Within r2SCAN, ZrNbC2 in P4/mmm is found to have a density of states within about 0.2 eV of the Fermi energy of 0.298 states/eV per atom and a mean carrier speed at the Fermi energy of 7.126 10⁵ m/s.
Heusler MnNi2Ge in Fm-3m was studied in PBEsol, where its density of states within about 0.2 eV of the Fermi energy equals 0.676 states/eV per atom, its mean carrier speed at the Fermi energy equals 4.025 10⁵ m/s, its spin polarization near E_F equals -23.74 % and its maximum local spin moment equals 3.357 μ_B.
Within RPBE, WRh in P4/mmm is found to have a density of states within about 0.2 eV of the Fermi energy of 0.497 states/eV per atom, a mean carrier speed at the Fermi energy of 7.197 10⁵ m/s, a Hill shear modulus of 149.7 GPa, a polycrystalline Young's modulus (Hill) of 382.6 GPa, a single-crystal elastic constant C11 of 578.3 GPa and a single-crystal elastic constant C12 of 94.66 GPa.
Pd2RuNiGe2 in P-6m2 (at 2.5 GPa) was studied in PBE, where its density of states within about 0.2 eV of the Fermi energy equals 0.544 states/eV per atom.
HfLu in P-6m2 was studied in LDA, where its density of states within about 0.2 eV of the Fermi energy equals 1.291 states/eV per atom and its mean carrier speed at the Fermi energy equals 2.719 10⁵ m/s.
Within vdW-DF-C09, In2GaSe4 in P3m1 is found to have a density of states within about 0.2 eV of the Fermi energy of 0.439 states/eV per atom.
rhombohedral LiCuBi2S6 in #146 (+2.4% (0001) biaxial strain) was studied in revPBE, where its density of states within about 0.2 eV of the Fermi energy equals 0.665 states/eV per atom.
Within LDA, cubic Al2Mo in #225 is found to have a density of states within about 0.2 eV of the Fermi energy of 1.219 states/eV per atom, a mean carrier speed at the Fermi energy of 3.584 10⁵ m/s and a spin polarization near E_F of -2.06 %.
Ag3Bi in Pmm2 was studied in LDA, where its density of states within about 0.2 eV of the Fermi energy equals 0.304 states/eV per atom and its mean carrier speed at the Fermi energy equals 9.580 10⁵ m/s.
orthorhombic VTa2NbC4 in #25 (-2.25% [100] uniaxial strain, lateral dimensions fixed) was studied in LDA (remark: doubtful: the average over energy may be far from the value at the Fermi level itself, and can even change the other way), where its density of states within about 0.2 eV of the Fermi energy equals 0.384 states/eV per atom.
Within PBE, tetragonal Mn2As (dimanganese arsenide) in #129 (ferromagnetic (110) sheets with alternating magnetization) is found to have a density of states within about 0.2 eV of the Fermi energy of 0.658 states/eV per atom, a spin polarization near E_F of 32.23 % and a maximum local spin moment of 2.924 μ_B. As measured, Mn2As (Cu2Sb (C38) type, P4/nmm) has an ordered moment of 3.5 μB (for Mn, 298 K, B site, neutron diffraction).
AgAl in R-3m was studied in r2SCAN, where its density of states within about 0.2 eV of the Fermi energy equals 0.294 states/eV per atom and its mean carrier speed at the Fermi energy equals 10.49 10⁵ m/s.
Within r2SCAN, tetragonal RuCuAl2 in #123 is found to have a density of states within about 0.2 eV of the Fermi energy of 0.278 states/eV per atom and a mean carrier speed at the Fermi energy of 7.110 10⁵ m/s.
tetragonal GaAl2 in #139 (P = 4 GPa) was studied in r2SCAN, where its density of states within about 0.2 eV of the Fermi energy equals 0.304 states/eV per atom and its mean carrier speed at the Fermi energy equals 13.83 10⁵ m/s.
Within PBEsol, Ba2TiNbS6 in P-3m1 (remark: doubtful) is found to have a density of states within about 0.2 eV of the Fermi energy of 0.110 states/eV per atom.
trigonal CrTaNbC3 in #156 was studied in LDA, where its density of states within about 0.2 eV of the Fermi energy equals 0.590 states/eV per atom, its spin polarization near E_F equals 38.55 % and its maximum local spin moment equals 1.270 μ_B.
cubic MnRhNiSn in #216 was studied in r2SCAN, where its density of states within about 0.2 eV of the Fermi energy equals 0.710 states/eV per atom, its mean carrier speed at the Fermi energy equals 4.199 10⁵ m/s, its spin polarization near E_F equals -46.03 % and its maximum local spin moment equals 3.974 μ_B.
Within r2SCAN, bcc elemental rubidium is found to have a density of states within about 0.2 eV of the Fermi energy of 0.826 states/eV per atom and a mean carrier speed at the Fermi energy of 8.178 10⁵ m/s.
Within PBE, tetragonal TaCoNiSi2 in #119 is found to have a density of states within about 0.2 eV of the Fermi energy of 0.634 states/eV per atom.
Within LDA, Sn2NF4I in Pmmm is found to have a density of states within about 0.2 eV of the Fermi energy of 0.688 states/eV per atom.
4H-metallic silver (P63/mmc before relaxation) was studied in TPSS, where its density of states within about 0.2 eV of the Fermi energy equals 0.266 states/eV per atom.
Within PBE, tetragonal MoH in #131 is found to have a density of states within about 0.2 eV of the Fermi energy of 0.539 states/eV per atom and a mean carrier speed at the Fermi energy of 5.053 10⁵ m/s.
Ni2GeSi in Pmc21 was studied in PBE, where its density of states within about 0.2 eV of the Fermi energy equals 0.283 states/eV per atom.
Within r2SCAN, cubic AuAl in #221 is found to have a density of states within about 0.2 eV of the Fermi energy of 0.311 states/eV per atom, a mean carrier speed at the Fermi energy of 11.58 10⁵ m/s and a ΔE (vs. Cmmm phase) of 33.22 meV/atom.